Simulation summary

Task: estimate the r²SCAN result for a Zn atom (bonded to 4 O at 1.90 to 2.04 Å) in amorphous mixed oxide of indium, gallium and zinc in the atomic proportions 2:1:3 (pristine, quenched model 3) (remark: such values missed their lab check; a learned potential made the glass).
Answer: C_Q(⁶⁷Zn) 22.5 MHz and quadrupolar asymmetry parameter η_Q 0.57

Q: What does r²SCAN ΔSCF on HSE06 geometries give for an O atom (bonded to 1 Ge at 1.73 Å and 1 Hf at 2.00 Å with an angle of 171°; 3.7 Å from the defect's centre; 0.8 Å into the amorphous HfO2 from the interface) at a Ge dangling bond (backed by three Ge) (charge -1; 0.2 Å into the Ge from the interface) in a stack of HfO2 on Ge(001) (remark: atoms' shifts narrowly missed their lab check; one small model of the interface)?
A: The O 1s core-level shift relative to the same atom in the defect-free structure is -0.32 eV.

Q: What does G0W0@ωB97X-D3(BJ)//ωB97X-D3(BJ) give for gaseous ZnMe2(PH3) (name: dimethyl(phosphine)zinc) (remark: not checked against measurements)?
A: The electron binding energy of occupied level 8, numbered downward from the highest with degenerate levels taken together is 15.9 eV, the electron binding energy of occupied level 9, numbered downward from the highest with degenerate levels taken together is 16.1 eV, the electron binding energy of occupied level 10, numbered downward from the highest with degenerate levels taken together is 21.2 eV and the electron binding energy of occupied level 11, numbered downward from the highest with degenerate levels taken together is 21.5 eV.

Q: What does harmonic transition-state theory on RPBE//rev-vdW-DF2 give for the reaction cyclo[C(CC)CHCHCHCH]* → CHCHCHCHCCC* on Mo(110) precovered with 10.7 O per nm² (1.12 nm² surface supercell) (remark: the layer rearranges into a higher form than its reference, and a lower one may exist; the layer has a lower arrangement that the search missed; the barrier may be far too high, as the path may not begin at the reactant's lowest pose)?
A: The log10(k_f/s⁻¹) at 200 °C is -2.7, the log10(k_f/s⁻¹) at 300 °C is 0.1, the log10(k_f/s⁻¹) at 400 °C is 2.1 and the log10(k_−1/s⁻¹), reverse step, T = 300 °C is 4.1.

Q: What does r²SCAN give for a vacant O site with 2 N occupying 2 adjacent O sites, near the amorphous SiO2/amorphous InGaZnO4 interface (at a depth of 1.6 Å in amorphous SiO2 from interface 1) (remark: one site in one model; shallow levels aren't counted; includes a wider rearrangement of the stack)?
A: The lowest-formation-energy charge state with the Fermi level at the valence band edge of amorphous InGaZnO4 is 4 e and the equilibrium defect charge in the n-type limit, E_F = E_C of amorphous InGaZnO4 is 0.00 e.

Task: estimate the r²SCAN result for interstitial N paired with Si substituting for Ru in Ru (No. 194) (96-site cell, 1.70 Å separation, no common host neighbours, N with 4 Ru neighbours) (remark: not checked against measurements; the interaction reaches far, so further shells and periodic images may matter).
Answer: binding energy of the complex (positive if association is favoured) 0.453 eV

Q: What does PBEsol ΔSCF on r²SCAN+rVV10 geometries give for a C atom (bonded to 2 H, C and Ga; one of 2 alike) of intact adsorbed GaEt3 on bare β-Si3N4(0001) (coverage 0.67 per nm²) (remark: not checked against measurements; the surface is metastable, as it has a lower form; partly dissociated, with a bond stretched by over 18%; at best metastable, as a reacted form is lower)?
A: The core-level C 1s binding-energy shift relative to C bonded to 2 H, C and Ga in gaseous GaEt3 is 0.33 eV.

Task: estimate the r²SCAN + one-dimensional multiphonon theory with HSE06 coupling result for Mo_{Ti} in rutile TiO2 (No. 136) (net spin moment: 1 μB for charge +1, 2 μB for charge 0) (remark: depends on the cell's size; from an extrapolated curve; other routes probably dominate; such values missed their lab check badly, and real capture can be far faster).
Answer: σ_n (direct multiphonon, 300 K, q = +1) 1.5e-17 cm²

Task: estimate the r²SCAN result for the Ge_{Si}–F_{C} pair in 4H-SiC (charge-state-specific ground-state geometry) (remark: not checked against measurements).
Answer: P_min (q = +3, E_F at VBM), lowest principal value of the elastic dipole tensor P_ij (P > 0 for expansion) 0.8 eV, elastic dipole P_mid (intermediate eigenvalue, positive for outward expansion of the crystal), charge +3, E_F = VBM 15.1 eV and largest principal value of the elastic dipole tensor in charge state +3 with the Fermi level at the VBM (positive for lattice expansion) 17.2 eV

Q: What does PBEsol on HSE06 geometries give for the v_{Y}–Ge_{Y} pair in cubic Y2O3 (No. 206) (charge -1, spin 1/2, on the Y site with 6 O at a mean 2.28 Å and the Y site with 6 O at a mean 2.28 Å, about C1 symmetry, nucleus: Ge with 4 O at 1.76 to 1.81 Å, part of the defect, 2.85 Å from the atom with the most spin) (remark: this charge is never the stable one)?
A: The C_Q(⁷³Ge) is 28.0 MHz and the ∫(ρ↑ − ρ↓) dV over the atom's Voronoi cell is -0.004 electrons.

Q: What does GGA-PBEsol give for HfO2:Ce (Pca2₁, Ce on 12.5% of cation sites) ((111) epitaxial film, biaxial strain of +2%, alloy modelled by one Hf28Ce4O64 SQS, spatially uniform switching by oxygen transit through the metal planes, via Pbcm) (remark: not checked against measurements)?
A: The activation barrier for ferroelectric switching is 172.0 meV per formula unit, the ΔE(reversed − initial), same dopant site occupancy is -6.7 meV per formula unit and the P_s = ΔP/2 along the c axis is 74.7 μC cm⁻².

Task: estimate the r²SCAN+rVV10 result for the reaction Si-O + H2S → Si-SH + H-O of one molecule with one Si-O bond in amorphous SiOCN with 11 at.% H (Si40O40N18C10H14 model) (minimum over the sampled bonds of this type) (remark: barely checked against measurements; the glass is a bond-switching model; probably about 0.2 eV too low, to judge by coupled cluster on molecules).
Answer: saddle-point energy (isolated molecule + pristine glass taken as zero) 0.90 eV

Task: estimate the rev-vdW-DF2 on r²SCAN+rVV10 geometries result for one H2 molecule in amorphous-phase As2Se3 (deepest energy well in a single cell, centered 3.09 Å from the closest atom of the undisturbed matrix, with a closest contact of 2.98 Å between H and Se) (remark: not checked against measurements; a learned potential made the glass).
Answer: E_sol (vs. free gas, < 0 if bound) -0.09 eV

Task: estimate the HSE06 on r²SCAN geometries result for the recoil ejection of Hf(NH2) from the surface of aminated monoclinic HfO2(001), with 3.8 bridging NH2 and 3.8 bridging OH per nm² (kick along the outward normal to the group Hf(NH2) as a whole with ligands that it shared with its neighbours, which has 5 Hf-O and 1 N-Hf bonds to the surface and whose Hf lies 2.15 Å below the highest atom, 1.06 nm² cell at 0 K) (remark: not checked against measurements).
Answer: frozen-geometry removal energy E_rem of neutral Hf(NH2) 20.44 eV

Task: estimate the r²SCAN result for sodium interstitial in amorphous HfO2 (charge state +1, averaged over the lowest-energy site in each cell) (remark: this method missed its lab check; a learned potential made the glass).
Answer: d_NN of Na 2.22 Å

Q: What does r²SCAN+rVV10 give for Zn6 cluster adsorbed on clean TiC(100) (most stable configuration found, no reaction with the surface) (remark: this method missed its lab check; a larger cell may hold a lower, longer shape)?
A: The binding energy per atom relative to isolated adatoms (positive = bound) is 0.89 eV, the adatom detachment energy (one atom, final state an isolated adatom) is 0.93 eV, the per-atom energy with the bulk metal as zero is 0.37 eV, the E_b/n relative to isolated gas-phase atoms (positive = bound) is 1.32 eV, the fragmentation energy, N → 4 + 2 atoms, both fragments adsorbed is 0.95 eV and the fragmentation energy, N → 3 + 3 atoms, both fragments adsorbed is 0.91 eV.

Q: What does G0W0@ωB97X-D3(BJ)//ωB97X-D3(BJ) give for gaseous SeCl(NHMe) (name: chloro(methylamido)selenium) (remark: not checked against measurements)?
A: The electron binding energy of occupied level 10, numbered downward from the highest with degenerate levels taken together is 20.9 eV, the electron binding energy of occupied level 11, numbered downward from the highest with degenerate levels taken together is 22.9 eV, the electron binding energy of occupied level 12, numbered downward from the highest with degenerate levels taken together is 25.3 eV and the electron binding energy of occupied level 13, numbered downward from the highest with degenerate levels taken together is 28.7 eV.

Q: What does r²SCAN+rVV10 give for the reaction I(g) → I(surface) on initially bare ZrN(100), after adsorbing 9.5 I per nm² (0.84 nm² cell) (remark: not checked against measurements)?
A: The ΔE_r averaged over coverage from 0 to this value is -2.59 eV.

Q: What does harmonic transition-state theory on r²SCAN+rVV10//rev-vdW-DF2 give for the dissociation of adsorbed CH3C(O)CHC(CH2)O into adsorbed CH3C(O)CHCCH2 and adsorbed O on the Si-terminated (011) surface of PtSi (b < a < c setting) precovered with 15.8 Si per nm² (1.58 nm² surface supercell) (remark: the same calculation in rev-vdW-DF2 missed its lab check on clean surfaces' barriers; the surface itself rearranges; the layer rearranges into a higher form than its reference, and a lower one may exist; the search may have missed a lower arrangement of the layer; the barrier may be too low, as DFT didn't follow the whole path)?
A: The log10(k_f/s⁻¹) at 200 °C is 6.4, the log10(k_f/s⁻¹) at 300 °C is 7.7, the log10(k_f/s⁻¹) at 400 °C is 8.6 and the log10 of the backward rate constant in site⁻¹ s⁻¹ at 300 °C and unit coverages is -0.4.

Task: estimate the r²SCAN+rVV10 result for wurtzite ZnO co-doped with Na (25% of cation sites) and Al (25% of cation sites) (zero stress, single Zn24Na12Al12O48 SQS, lowest-energy unconstrained switching path found, 48 f.u. reversed).
Answer: volume per cation site (TS) 24.22 Å3, ratio of lattice constants c/a at the transition state 1.545 and calculated band gap E_g (at the transition state) 1.3 eV

Q: What does GGA-PBEsol give for the band of the Si-O stretch of OH bonded to Si (mixed with the bend of OH bonded to Si; motion of the slab's own bonds; the lower in wavenumber of 2 such; 3 modes per cell) at the reacting site before the step O-HfCl3* + glycol → O-HfCl2(OCH2CH2OH)* + HCl (earlier: HfCl4 binds at O-H and loses Cl as HCl) on hydroxylated α-cristobalite SiO2(101) (single silanols, 4.9 OH/nm²) (1.6 nm² supercell)?
A: The average interatomic distance in the bonds that stretch is 1.639 Å.

Task: estimate the harmonic transition-state theory on optB88-vdW//rev-vdW-DF2 result for the reaction Co(tmeda)Cl2* + BH2* → Co(tmeda)Cl* + BH2Cl* on Co(0001) (tmeda: tetramethylethylenediamine) (remark: the same calculation in rev-vdW-DF2 missed its lab check on barriers; a bond is so stretched that an adsorbate may be little more than its pieces; the barrier may be far too high, as the path may not begin at the reactant's lowest pose; the path's real top is probably higher; only an estimate, as no saddle converged; further bonds break past the saddle).
Answer: log10 of the forward rate constant in s⁻¹ at 200 °C, per site at unit coverages -5.6, log10 of the forward rate constant in s⁻¹ at 300 °C, per site at unit coverages -2.5 and log10 of the forward rate constant in s⁻¹ at 400 °C, per site at unit coverages -0.3

Q: What does HSE give for wurtzite GaN with Ca on 12.5% of the cation sites and Ge on 12.5% of the cation sites (stress-free, one quasi-random Ga36Ca6Ge6N48 cell, single domain) (remark: not checked against measurements)?
A: The stiffness coefficient C11 is 297 GPa, the stiffness coefficient C12 is 124 GPa, the stiffness coefficient C13 is 98 GPa, the stiffness coefficient C33 is 310 GPa and the stiffness coefficient C44 is 82 GPa.

Q: What does GGA-PBEsol give for the band of the antisymmetric deformation of CH3 bonded to N (4 modes per cell) at the reacting site after the step Si-H* + Mo(NtBu)2(NMe2)2 → Si-Mo(NtBu)2(NMe2)* + HNMe2 on H/Si(100)-(2×1) at 1 ML coverage (one H on each dimerized Si) (1.2 nm² supercell) (remark: the product may have lower forms)?
A: The intensity-weighted harmonic frequency ΣI_iω_i/ΣI_i is 1407 cm^-1.